{"formula": "beta-gallium sesquioxide", "case": "substitutional Au impurity at the Ga site (AuGa), octahedrally coordinated Ga site, q = +2, defect density 1e20 cm⁻³, without phonon-carrier scattering", "xc": "r²SCAN + T-matrix and Boltzmann transport", "remark": "this method missed its lab check on dopants that give free carriers; the defect's scattering is probably a little low; the longest shear waves are probably too slow", "average phonon-defect scattering rate at 1 THz due to force-constant changes only [ns⁻¹]": 0.26}
{"formula": "ScPd", "sg": "Pm-3m", "xc": "RPBE", "remark": "not checked against measurements; the phonons aren't converged", "ρ₀λ product (constant mean free path approximation) [×10⁻¹⁶ Ω m²]": 8.11}
{"formula": "the gas-phase dissociation RuF2(OH)⁻ → RuF2 + OH⁻", "xc": "ωB97M-V//ωB97X-D3(BJ)", "remark": "not checked against measurements; a ground state's spin is unsure", "ΔE of dissociation at 0 K [eV]": 3.12}
{"formula": "gaseous 2-dimethylaminoethanol (Hdmae)", "case": "O atom (bonded to H and C), isolated molecule", "xc": "RPBE ΔSCF on r²SCAN+rVV10 geometries", "O 1s photoelectron peak position on a vacuum-referenced binding-energy scale calibrated with one experimental line [eV]": 538.05, "shift in O 1s core ionisation energy relative to oxygen attached to 2 H in H₂O gas [eV]": -1.85}
{"formula": "bilayer of α-In2Se3-type In2S3 (fourfold side down) with its upper layer shifted 7/12 of the cell's long diagonal from AbBcA AbBcA stacking", "case": "sites lettered from the bottom, anions in capitals, AbBcA BcCaB is at 1/3", "xc": "r²SCAN+rVV10", "remark": "not checked against measurements; rough, as the gap is nearly or fully closed; a layer's own planes slip at some shifts, so it may keep its form only by symmetry", "energy relative to AbBcA BcCaB stacking [meV per unit cell]": 6.63, "interlayer distance between facing atomic planes [Å]": 3.083, "electrostatic potential offset between vacuum plateaus (top minus bottom) [mV]": -3168.7}
{"formula": "polar Pca2₁ phase of Hf₀.₅Zr₀.₅O₂ with 12.5 cat.% Al and F on 6.25% of anion sites", "case": "fully relaxed Hf₁₄Zr₁₄Al₄O₆₀F₄ supercell, one special quasi-random structure", "xc": "HSE", "remark": "not checked against measurements; a more distorted form of the stress-free polar phase is lower", "computed electronic band gap (counting any defect levels) [eV]": 5.8}
{"formula": "gaseous SnH3", "case": "name: tin trihydride", "xc": "ωB97M-V//ωB97X-D3(BJ)", "Sn 5p weight in the hole orbital created by vertical ionization [%]": 74, "H 1s weight in the hole orbital created by vertical ionization [%]": 12, "Sn 5s weight in the hole orbital created by vertical ionization [%]": 11, "√⟨r²⟩ of the orbital emptied upon vertical ionization [Å]": 1.7}
{"formula": "bare C54-TiSi2(001)", "case": "surface Ti atom (bonded to 7 Si, and to Cl and Al of the adsorbate; 0.1 Å above the adsorbate-free surface's top heavy atom) beside reacted AlCl3 (inserted into a surface bond), coverage 0.64 per nm²", "xc": "r²SCAN ΔSCF on r²SCAN+rVV10 geometries", "remark": "its lab check passed, but had no case like this; the thin slab distorts; the surface is metastable, as it has a lower form; its calibration, in a metal, may not carry over; other products may be lower", "binding energy Eb of the titanium 2p3/2 level with respect to the Fermi energy after calibration to one experimental line [eV]": 453.98}
{"formula": "chlorine substituting for oxygen in amorphous indium zinc oxide with In:Zn = 1:5", "case": "oxygen position formerly bound to zinc at 1.96, 1.98 and 2.00 Å and indium at 2.23 Å, Fermi level at the bottom of the conduction band, relative to half a molecule each of Cl₂ and O₂", "xc": "r²SCAN", "remark": "a learned potential made the glass; not checked against measurements; one site in one model", "E_f (q = +1) [eV]": 1.16}
{"formula": "gas-phase reaction Ti(NH2)4 → Ti(NH2)3 + NH2", "xc": "CCSD(T)//PBE0-D3(BJ)", "remark": "not checked against measurements", "bond dissociation enthalpy at 298 K [kJ/mol]": 364.4}
{"formula": "bixbyite diindium trioxide", "case": "vacancy-H pair (V_O–Hᵢ), spin magnetic moments of 1 and 0 μB in charge states +2 and +1, respectively, metastable in charge state +1", "xc": "r²SCAN", "remark": "one charge is never the lowest (negative U); the pair isn't bound at some charges; such energies were too low in their lab check", "vertical photoionization energy for electron emission from charge state +1 [eV]": 0.43}
{"formula": "amorphous SiO₂ with 4.1 OH/nm²", "case": "reaction O-H* + CoCp2 → O-Co(C5H5)* + CpH (CoCp2 = bis(cyclopentadienyl)cobalt) at a full inhibitor layer of (dimethylamino)trimethylsilane (bound by SiMe3(NMe2) + H* → SiC3H9* + C2H7N; 2.8 per nm²), 1.45 nm² surface unit cell", "xc": "rev-vdW-DF2//r²SCAN+rVV10", "remark": "not checked against measurements; a spectator ligand has slipped on or left its metal; one patch of a glass that a learned potential made; the slab has a lower form", "ΔE_rxn (separated reactants → adsorbed products) [eV]": 2.57}
{"formula": "an isolated pair of neutral He and Co atoms", "case": "lowest electronic state found, relative to the separate atoms", "xc": "scalar-relativistic r²SCAN", "remark": "not checked against measurements", "energy relative to the separated atoms at R = 0.25 Å [eV]": 759.1, "energy relative to the separated atoms at R = 0.3 Å [eV]": 491.4, "energy relative to the separated atoms at R = 0.35 Å [eV]": 329.3, "energy relative to the separated atoms at R = 0.4 Å [eV]": 227.9}
{"formula": "pseudomorphic Hf/MgO(100) with a clean substrate surface", "case": "3-monolayer film", "xc": "r²SCAN+rVV10", "work function [eV]": 4.28, "nearest-neighbor distance from the first layer to substrate O [Å]": 2.38, "absolute value of the Hirshfeld-projected spin moment per atom, top layer [μ_B]": 0.49, "εd − EF (top layer) [eV]": 1.72}
{"formula": "a Si dangling bond (backed by three Si) near the interface of SiO2 on Si0.75Ge0.25(001) strained to Si", "case": "0.8 Å into the Si0.75Ge0.25 from interface 2, total charge 0, reaction: Si-H → H in one of that atom's back bonds", "xc": "HISS + transition-state theory with a kT/h prefactor", "remark": "one path at one site in one model; the same calculation in HSE06 missed its lab check", "common logarithm of the forward rate coefficient in s⁻¹, with zero-point correction, at 125 °C": -10.2, "common logarithm of the forward rate coefficient in s⁻¹, with zero-point correction, at 400 °C": -0.5, "log10 of the reverse-reaction rate per second with zero-point vibrational energy correction, 125 °C": 8.7, "log10 of the reverse-reaction rate per second with zero-point vibrational energy correction, 400 °C": 10.6}
{"formula": "single Mg atom on free-standing graphene with a six-atom vacancy (one ring removed) whose 6 edge atoms are each terminated by one H", "xc": "rev-vdW-DF2 on r²SCAN+rVV10 geometries", "remark": "the same calculation in r2SCAN+rVV10 missed its lab check", "binding energy at the global-minimum site with respect to the free atom, positive if bound [eV]": 0.20, "relative energy of the permeation transition state (reference: isolated atom) [eV]": 2.07, "energy of the lowest-energy site referenced to the adatom on the pristine sheet [eV]": -0.04, "ETS for penetration vs. adatom on the pristine sheet [eV]": 2.22}
{"formula": "bare Ru(0001) versus amorphous Ta2O5 with 4.7 OH per nm²", "case": "initial uptake of tricarbonyl(trimethylenemethane)ruthenium after the inhibitor bis(dimethylamino)dimethylsilane (100 Pa; a layer with a one-molecule gap in each cell wherever it stays), precursor at 10 Pa", "xc": "transition-state theory on r²SCAN+rVV10 (no better than guessing on published processes)", "remark": "this method missed its lab check on sticking probabilities; first steps on ideal surfaces, not a film's selectivity; one patch of a glass that a learned potential made; the limits are for a further step that takes 1 s or no time; the slab has a lower form; this approach missed its lab check on selectivity; uptake on Ru(0001) may be too high", "minimum log10 ratio of the uptake rate on Ru(0001) to that on Ta₂O₅ at 150 °C": 12.7, "upper bound for the uptake rate on Ru(0001) relative to that on Ta₂O₅, as log10, at 150 °C": 14.9}
{"formula": "amorphous InGaZnO₄ with 6.9 OH groups/nm²", "case": "Si atom (in Cl4Si2; bonded to 3 Cl and Si) of the adsorbed product of the step O-H* + O-Si(SiCl3)Cl2* → (O)2Si(SiCl3)Cl* + HCl (earlier: Si2Cl6 binds at O-H and loses Cl as HCl; SiCl3 = trichlorosilyl), coverage 0.86 × 10¹⁴ cm⁻²", "xc": "r²SCAN ΔSCF on r²SCAN+rVV10 geometries", "remark": "its lab check passed, but had no case like this; one small patch, and a learned potential made the glass; the surface is metastable, as it has a lower form; the product may have lower forms", "Si 2p3/2 binding energy (referenced to the vacuum level of the adsorbate-free surface, calibrated to one measured line) [eV]": 107.81}
{"formula": "cyclo[CH₂CH₂CHCHCH]* decomposition to adsorbed cyclopentadiene and adsorbed atomic hydrogen on Al-terminated Al₃Ti(110)", "xc": "harmonic transition-state theory on rev-vdW-DF2", "remark": "this method missed its lab check on barriers", "log10(k1/s⁻¹), forward step, T = 200 °C": 4.4, "log10(k1/s⁻¹), forward step, T = 300 °C": 5.9, "log10(k1/s⁻¹), forward step, T = 400 °C": 7.0, "log10 of the reverse rate coefficient in s⁻¹ per surface site at 300 °C, for unit coverages of the reacting species": 8.2}
{"formula": "gallium monophosphide", "case": "substitutional Zn impurity at the Ga site (ZnGa), charge state -1, free-carrier scattering neglected, defect concentration 1 × 10²⁰ cm⁻³", "xc": "HSE06 (partly with r²SCAN force constants) + T-matrix and Boltzmann transport", "remark": "the same calculation in r2SCAN missed its lab check on dopants that give free carriers; the defect's scattering is probably a little low", "average phonon-defect scattering rate at 0.5 THz due to force-constant changes only [ns⁻¹]": 0.0013, "average phonon-defect scattering rate at 1 THz due to force-constant changes only [ns⁻¹]": 0.023, "average phonon-defect scattering rate at 1.5 THz due to force-constant changes only [ns⁻¹]": 0.14, "average phonon-defect scattering rate at 2 THz due to force-constant changes only [ns⁻¹]": 0.85, "average phonon-defect scattering rate at 3 THz due to force-constant changes only [ns⁻¹]": 19}
{"formula": "unsupported (100) nanosheet comprising 6 cationic layers of antipolar Pbca-HfO₂", "case": "indexed using lattice constants 10.0 × 5.2 × 5.0 Å, uncoated, variable-cell relaxation in plane, as-cut area basis", "xc": "r²SCAN+rVV10", "remark": "not checked against measurements", "average nearest-neighbour bond length in cation plane 1 counted inwards from the surface (mean of upper and lower faces) [Å]": 2.075, "average nearest-neighbour bond length in cation plane 2 counted inwards from the surface (mean of upper and lower faces) [Å]": 2.130, "average nearest-neighbour bond length in cation plane 3 counted inwards from the surface (mean of upper and lower faces) [Å]": 2.136}
{"formula": "wurtzite ZnO co-doped with Na (4.17% of cation sites) and Ga (4.17% of cation sites)", "case": "zero stress, one Zn₄₄Na₂Ga₂O₄₈ special quasirandom structure (SQS), single-domain", "xc": "DFT-LDA", "remark": "the same calculation in r2SCAN+rVV10 missed its lab check", "d33 [pm/V]": 12.0, "d31 [pm/V]": -6.0, "d15 [pm/V]": -13.8, "piezoelectric strain coefficient d33,f of a laterally clamped film, along c [pm/V]": 5.75}
{"formula": "InAl₇N₈", "sg": "Cm, No. 8", "case": "H in an interstitial position (Hᵢ), ordered alloy, chemical potentials referenced to the elemental phases", "xc": "HSE", "remark": "a lower state may be missing; not checked against measurements", "defect formation energy with EF halfway between the VBM and CBM [eV]": 0.63, "energetically most favorable charge state, Fermi level halfway between VBM and CBM [e]": 1, "defect formation energy at the valence band maximum (q = +1) [eV]": -1.65, "defect formation energy at the valence band maximum (q = -1) [eV]": 4.75}
{"formula": "N-Si2 dangling bond near the polar Al₀.₂₅Ga₀.₇₅N/Si₃N₄ interfaces", "case": "depth 3.4 Å in a-Si₃N₄ from interface 2 with the N face (000-1) of Al₀.₂₅Ga₀.₇₅N", "xc": "HSE", "remark": "one site in one model", "net magnetic moment (spin only) in charge state 0 [μ_B]": 1, "distance from the N atom to its nearest bonded neighbor, Si, in the 0 charge state [Å]": 1.741, "partial charge of the nitrogen atom from intrinsic atomic orbitals, charge state 0 [e]": -0.82, "largest atomic Hirshfeld spin population, on N, charge state 0 [μ_B]": 0.65}